## MoV2TiO6 (R3, #146), (11-20) plane strained biaxially by +2.4%, remaining dimensions unchanged
DFT (r2SCAN) results
remark: doubtful
minimum optical phonon frequency ω_min at the Γ point (imaginary modes negative): -895.8 cm-1

## ZnIrMo2 (P4/mmm, #123)
hybrid DFT (HSE06) results
minimum optical phonon frequency ω_min at the Γ point (imaginary modes negative): 38.29 cm-1